When NbSbO5 in C2/c is calculated with DFT (r2SCAN), the root-mean-square displacement of oxygen atoms along a at 298 K is 0.088 Å, the rms displacement u_rms of O along [010] at T = 298 K is 0.084 Å and the √⟨u_c²⟩ of O at 298 K is 0.104 Å.